{"compound": "Ni3RhZn", "space_group": "P21/m", "method": "r2SCAN meta-GGA", "principal component of the electric field gradient at the rhodium site [×10²¹ V/m²]": 2.21, "quadrupole asymmetry parameter for rhodium": 0.07, "principal component of the electric field gradient at the zinc site [×10²¹ V/m²]": 0.74, "quadrupole asymmetry parameter for zinc": 0.49, "size of the Zn NMR quadrupolar coupling CQ [MHz]": 2.17, "highest ν_NQR(Zn) [MHz]": 0.623}